bare (110)-oriented molybdenum surface, surface Mo atom (bonded to 10 Mo, and to N of the adsorbate; 0.1 Å above the adsorbate-free surface's top heavy atom; one of 3 alike) beside the adsorbed product of the step NH2* → NH* + H* (earlier: NH2 is adsorbed alone), adsorbate coverage of 0.89 per nm² / r2SCAN on r2SCAN+rVV10 geometries (remark: the product may have lower forms) / atoms-in-molecules (AIM) charge on Mo in the ground state 0.27 e / net Bader charge of the core-ionized molybdenum atom, core-hole charge included -0.17 e / full span of initial-state Mo 3d5/2 XPS shifts within the set of like atoms (highest − lowest) 0.15 eV